Computed values

## am-InGaZnO4, O atom (bonded to 1 In, 1 Ga and 2 Zn; 3.32 Å from the defect) at interstitial H (charge -1; as a hydroxyl; nearest metals Zn at 2.4 Å, Ga at 2.4 Å, Zn at 2.5 Å, In at 2.7 Å and In at 2.8 Å)
LAK on r2SCAN geometries results
remark: such values missed their lab check; a learned potential made the glass; metals trap two of the electrons, and in HSE06 such forms are almost never as stable as charge +1
oxygen-17 quadrupolar coupling C_Q: 2.19 MHz